PBEsol predicts that MgYAuGa (F$\bar{4}$3m) (+1% uniaxial strain along [110]) (remark: doubtful) has a density of states within about 0.2 eV of the Fermi level of 0.337 states/eV per atom and a mean Fermi velocity of 8.292 10⁵ m/s.